Task: estimate the LAK on r²SCAN geometries result for a Ga atom (bonded to 4 O; 3.27 Å from the defect) at an O vacancy (charge 0; the missing O was bonded to 4 In; nearest metals In at 1.9 Å, In at 2.1 Å, In at 2.2 Å, Ga at 3.3 Å and In at 3.6 Å) in amorphous In-Ga-O with In:Ga = 1:2 (remark: such values missed their lab check; a learned potential made the glass).
Answer: quadrupole coupling C_Q of ⁷¹Ga 5.0 MHz